DFT results

* non-crystalline InGaZnO4, O atom (bonded to 1 In and 2 Ga; 3.74 Å from the defect) at interstitial H (charge +1; as a hydroxyl; nearest metals Zn at 2.2 Å, Zn at 2.4 Å, In at 2.5 Å, Ga at 2.7 Å and Ga at 2.8 Å): LAK on r2SCAN geometries (remark: such values missed their lab check; a learned potential made the glass) ¹⁷O quadrupole coupling C_Q (eQV_zz/h) 4.07 MHz